Within ωB97X-D3(BJ), gaseous InCl2(hmds)⁺ (doublet, cation of: (bis(trimethylsilyl)amido)dichloroindium) is found to have a zero-point vibrational energy of 6.302 eV. gaseous GaEt2Cl (name: chlorodiethylgallium) was studied in binary-encounter-Bethe (BEB) theory on G0W0 levels//ωB97X-D3(BJ) (remark: this method missed its lab check), where its maximum total electron-impact ionization cross section equals 18.7 Å². A Zn atom (bonded to 5 O; to 4 O without the defect; 3.68 Å from the defect) at an O vacancy holding one H (charge -1; as H on metal; the missing O was bonded to 1 Ga and 2 Zn; nearest metals Ga at 1.8 Å, Zn at 1.9 Å, Zn at 2.5 Å, Ga at 2.9 Å and Zn at 3.4 Å) in non-crystalline In–Ga–Zn oxide with [In]:[Ga]:[Zn] = 1:3:6 was studied in DFT (r2SCAN) (remark: such values missed their lab check; a learned potential made the glass; it may ionize in a larger cell; metals trap two of the electrons, and in HSE06 such forms are almost never as stable as charge +1), where its ⁶⁷Zn quadrupolar coupling constant C_Q equals 12.4 MHz and its asymmetry parameter η of the electric field gradient tensor equals 0.70. Within r2SCAN+rVV10, the reaction O-H* + Ge2H6 → O-GeH3* + GeH4 (first ligand exchange; GeH3 = germyl) on OH-terminated α-cristobalite SiO₂(101) with 4.9 OH nm⁻² as single silanols (cell area 1.63 nm²) (remark: not checked against measurements) is found to have an E(pre-reaction complex) − E(surface) − E(gas-phase reactant) of -0.36 eV, an overall reaction energy ΔE (isolated reactants → isolated products) of 0.02 eV, a net energy change from isolated reactants to isolated products at the most favorable site examined of -0.05 eV, a ΔE_rxn from separated reactants to products still adsorbed on the surface of -0.21 eV and a ΔE_des (gaseous product) of 0.23 eV.